DFT results

Within r²SCAN on HSE06 geometries, the Mg-Ca pair (Mg_Al–Ca_Al) in wurtzite aluminium nitride (charge +1, spin 3/2, about Cs symmetry, nucleus: Al with 4 N at 1.86 to 1.90 Å, 5.24 Å from the atom with the most spin, mean of 2 alike) (remark: a state with opposed spins is lower; the ground state is unsure; the isotropic part lacks core polarization) is found to have an isotropic ²⁷Al hyperfine coupling a of -8.50 MHz and an axial ²⁷Al hyperfine coupling b (A∥ = a + 2b) of 0.22 MHz. Within PBEsol on HSE06 geometries, a W interstitial defect (W_i) in sapphire (aluminum(III) oxide) (charge +2, spin 1, about S6 symmetry, nucleus: Al with 6 O at 1.82 to 2.00 Å, 3.71 Å from the atom with the most spin, mean of 6 alike) (remark: the isotropic part lacks core polarization) is found to have an isotropic ²⁷Al hyperfine coupling a of 5.70 MHz and an axial ²⁷Al hyperfine coupling b (A∥ = a + 2b) of 0.62 MHz.